{"formula": "LuTiGe", "sg": "#129", "xc": "r2SCAN", "σ_abs/V for a small spherical nanoparticle in water at λ = 400–700 nm [μm²/μm³]": 13, "σ_abs/V for a small spherical nanoparticle in water at λ = 700–1350 nm [μm²/μm³]": 5.5}
{"formula": "YCo2As2", "sg": "#139", "xc": "r2SCAN", "σ_abs/V for a small spherical nanoparticle in water at λ = 400–700 nm [μm²/μm³]": 17, "σ_abs/V for a small spherical nanoparticle in water at λ = 700–1350 nm [μm²/μm³]": 5.9}
{"formula": "SrAgP", "sg": "#187", "xc": "r2SCAN", "σ_abs/V for a small spherical nanoparticle in water at λ = 400–700 nm [μm²/μm³]": 7.5, "σ_abs/V for a small spherical nanoparticle in water at λ = 700–1350 nm [μm²/μm³]": 1.3}
{"formula": "LiMnNiGe", "sg": "#216", "xc": "r2SCAN", "σ_abs/V for a small spherical nanoparticle in water at λ = 400–700 nm [μm²/μm³]": 12, "σ_abs/V for a small spherical nanoparticle in water at λ = 700–1350 nm [μm²/μm³]": 11}
{"formula": "ScTa2Pt9", "sg": "#123", "xc": "r2SCAN", "σ_abs/V for a small spherical nanoparticle in water at λ = 400–700 nm [μm²/μm³]": 6.5, "σ_abs/V for a small spherical nanoparticle in water at λ = 700–1350 nm [μm²/μm³]": 2.4}
{"formula": "LaHfAu2Ga2", "sg": "#187", "xc": "r2SCAN", "σ_abs/V for a small spherical nanoparticle in water at λ = 400–700 nm [μm²/μm³]": 15, "σ_abs/V for a small spherical nanoparticle in water at λ = 700–1350 nm [μm²/μm³]": 5.6}
{"formula": "Ni4GaB", "sg": "#71", "xc": "r2SCAN", "σ_abs/V for a small spherical nanoparticle in water at λ = 400–700 nm [μm²/μm³]": 24, "σ_abs/V for a small spherical nanoparticle in water at λ = 700–1350 nm [μm²/μm³]": 4.6}
{"formula": "La2Pd6Ge3", "sg": "#189", "xc": "r2SCAN", "σ_abs/V for a small spherical nanoparticle in water at λ = 400–700 nm [μm²/μm³]": 17, "σ_abs/V for a small spherical nanoparticle in water at λ = 700–1350 nm [μm²/μm³]": 5.4}
{"formula": "NiPdAuIn", "sg": "#47", "xc": "r2SCAN", "σ_abs/V for a small spherical nanoparticle in water at λ = 400–700 nm [μm²/μm³]": 17, "σ_abs/V for a small spherical nanoparticle in water at λ = 700–1350 nm [μm²/μm³]": 3.9}
{"formula": "Sc6Rh7Al16", "sg": "#225", "xc": "r2SCAN", "σ_abs/V for a small spherical nanoparticle in water at λ = 400–700 nm [μm²/μm³]": 18, "σ_abs/V for a small spherical nanoparticle in water at λ = 700–1350 nm [μm²/μm³]": 6.7}
{"formula": "ScHfAg6", "sg": "#25", "xc": "r2SCAN", "σ_abs/V for a small spherical nanoparticle in water at λ = 400–700 nm [μm²/μm³]": 23, "σ_abs/V for a small spherical nanoparticle in water at λ = 700–1350 nm [μm²/μm³]": 6.0}
{"formula": "Sr2Ca6PtAg", "sg": "#225", "xc": "r2SCAN", "σ_abs/V for a small spherical nanoparticle in water at λ = 400–700 nm [μm²/μm³]": 58, "σ_abs/V for a small spherical nanoparticle in water at λ = 700–1350 nm [μm²/μm³]": 7.1}
{"formula": "SrCo2Ga9", "sg": "#191", "xc": "r2SCAN", "σ_abs/V for a small spherical nanoparticle in water at λ = 400–700 nm [μm²/μm³]": 9.4, "σ_abs/V for a small spherical nanoparticle in water at λ = 700–1350 nm [μm²/μm³]": 2.6}
{"formula": "ZnIn8Sn2", "sg": "#12", "xc": "r2SCAN", "σ_abs/V for a small spherical nanoparticle in water at λ = 400–700 nm [μm²/μm³]": 4.2, "σ_abs/V for a small spherical nanoparticle in water at λ = 700–1350 nm [μm²/μm³]": 1.2}
{"formula": "Pr2Zn6Ge3", "sg": "#189", "xc": "r2SCAN", "σ_abs/V for a small spherical nanoparticle in water at λ = 400–700 nm [μm²/μm³]": 8.4, "σ_abs/V for a small spherical nanoparticle in water at λ = 700–1350 nm [μm²/μm³]": 2.2}
{"formula": "CoPdSb", "sg": "P4/nmm", "xc": "r2SCAN", "σ_abs/V for a small spherical nanoparticle in water at λ = 400–700 nm [μm²/μm³]": 17, "σ_abs/V for a small spherical nanoparticle in water at λ = 700–1350 nm [μm²/μm³]": 4.3}
{"formula": "Ni2PdPtGe2", "sg": "#99", "xc": "r2SCAN", "σ_abs/V for a small spherical nanoparticle in water at λ = 400–700 nm [μm²/μm³]": 16, "σ_abs/V for a small spherical nanoparticle in water at λ = 700–1350 nm [μm²/μm³]": 4.7}
{"formula": "Sc5NiGa2", "sg": "Pbam", "xc": "r2SCAN", "σ_abs/V for a small spherical nanoparticle in water at λ = 400–700 nm [μm²/μm³]": 18, "σ_abs/V for a small spherical nanoparticle in water at λ = 700–1350 nm [μm²/μm³]": 6.0}
{"formula": "ErIrSi", "sg": "#62", "xc": "r2SCAN", "σ_abs/V for a small spherical nanoparticle in water at λ = 400–700 nm [μm²/μm³]": 12, "σ_abs/V for a small spherical nanoparticle in water at λ = 700–1350 nm [μm²/μm³]": 5.4}
{"formula": "Ta4NiB", "sg": "P4/mcc", "xc": "r2SCAN", "σ_abs/V for a small spherical nanoparticle in water at λ = 400–700 nm [μm²/μm³]": 13, "σ_abs/V for a small spherical nanoparticle in water at λ = 700–1350 nm [μm²/μm³]": 3.8}
{"formula": "Ni2PdSn", "sg": "Fm-3m", "xc": "r2SCAN", "σ_abs/V for a small spherical nanoparticle in water at λ = 400–700 nm [μm²/μm³]": 23, "σ_abs/V for a small spherical nanoparticle in water at λ = 700–1350 nm [μm²/μm³]": 6.3}
{"formula": "Ca2Ag6P5", "sg": "I4/mmm", "xc": "r2SCAN", "σ_abs/V for a small spherical nanoparticle in water at λ = 400–700 nm [μm²/μm³]": 11, "σ_abs/V for a small spherical nanoparticle in water at λ = 700–1350 nm [μm²/μm³]": 9.1}
{"formula": "Ca3CuZn8", "sg": "#160", "xc": "r2SCAN", "σ_abs/V for a small spherical nanoparticle in water at λ = 400–700 nm [μm²/μm³]": 15, "σ_abs/V for a small spherical nanoparticle in water at λ = 700–1350 nm [μm²/μm³]": 3.2}
{"formula": "Sc4Ni2Ir", "sg": "#166", "xc": "r2SCAN", "σ_abs/V for a small spherical nanoparticle in water at λ = 400–700 nm [μm²/μm³]": 18, "σ_abs/V for a small spherical nanoparticle in water at λ = 700–1350 nm [μm²/μm³]": 6.8}
{"formula": "Ba2Au6Si3", "sg": "P-62m", "xc": "r2SCAN", "σ_abs/V for a small spherical nanoparticle in water at λ = 400–700 nm [μm²/μm³]": 21, "σ_abs/V for a small spherical nanoparticle in water at λ = 700–1350 nm [μm²/μm³]": 6.3}
{"formula": "CsCl-type YAg", "xc": "r2SCAN", "σ_abs/V for a small spherical nanoparticle in water at λ = 400–700 nm [μm²/μm³]": 34, "σ_abs/V for a small spherical nanoparticle in water at λ = 700–1350 nm [μm²/μm³]": 7.5}
{"formula": "TaBe2", "sg": "Fd-3m", "xc": "r2SCAN", "σ_abs/V for a small spherical nanoparticle in water at λ = 400–700 nm [μm²/μm³]": 16, "σ_abs/V for a small spherical nanoparticle in water at λ = 700–1350 nm [μm²/μm³]": 3.8}
{"formula": "BaPt4Zn9", "sg": "#140", "xc": "r2SCAN", "σ_abs/V for a small spherical nanoparticle in water at λ = 400–700 nm [μm²/μm³]": 23, "σ_abs/V for a small spherical nanoparticle in water at λ = 700–1350 nm [μm²/μm³]": 3.6}
{"formula": "Ir2Zn5Ga", "sg": "#71", "xc": "r2SCAN", "σ_abs/V for a small spherical nanoparticle in water at λ = 400–700 nm [μm²/μm³]": 17, "σ_abs/V for a small spherical nanoparticle in water at λ = 700–1350 nm [μm²/μm³]": 5.6}
{"formula": "Sc3NiRu2In3", "sg": "#189", "xc": "r2SCAN", "σ_abs/V for a small spherical nanoparticle in water at λ = 400–700 nm [μm²/μm³]": 15, "σ_abs/V for a small spherical nanoparticle in water at λ = 700–1350 nm [μm²/μm³]": 6.1}
{"formula": "Ta2NbAu", "sg": "Cmmm", "xc": "r2SCAN", "σ_abs/V for a small spherical nanoparticle in water at λ = 400–700 nm [μm²/μm³]": 15, "σ_abs/V for a small spherical nanoparticle in water at λ = 700–1350 nm [μm²/μm³]": 3.5}
{"formula": "TaOs3Be8", "sg": "#156", "xc": "r2SCAN", "σ_abs/V for a small spherical nanoparticle in water at λ = 400–700 nm [μm²/μm³]": 10, "σ_abs/V for a small spherical nanoparticle in water at λ = 700–1350 nm [μm²/μm³]": 4.3}